| formula | space group | case | theory | result |
|---|---|---|---|---|
| Au8In2SnPbSb4 | Cmmm | +4.5% shear strain between [100] and [010] | HSE | theoretical electronic band gap 0.00 eV |
| ScNiO3 | R3c | - | GGA-PBEsol | transverse elastic wave velocity in the polycrystal 3.564 km s⁻¹; Debye temperature from elastic constants 553.6 K |
| Al6Pt5 | Immm | - | MACE-MPA-0 (machine-learned potential) | mean atomic volume 15.3 Å³/atom |
| Al7PAs4Sb2 | R3m | - | DFT-LDA | mean atomic volume 23.6 Å³/atom |